First-principles data

crystal; system; method; remark; net Bader charge of the zirconium atom in the ground state [e]; Zr Bader charge (core-hole state, incl. hole charge) [e]; adsorbate's uptake of Bader electrons in response to core ionisation (overstates the charge transfer)
hydroxyl-covered monoclinic ZrO2(-111) with a bridging OH density of 4.5 × 10¹⁴ cm⁻²; Zr atom (bonded to 4 N, and to 2 O of the surface) of intact adsorbed Zr(NMe2)4, coverage 0.75 per nm²; r2SCAN on r2SCAN+rVV10 geometries; a bond of the surface opens; 2.46; 2.38; 0.30